Calculations on Mn on the Si site at the (111) twin boundary in MnP-type NiSi (solute concentration at the boundary of 1 atom/1.14 nm²) with DFT-PBEsol (remark: not checked against measurements) yield a segregation energy from a substitutional site in bulk NiSi (negative if bound) (most stable site) of -0.07 eV.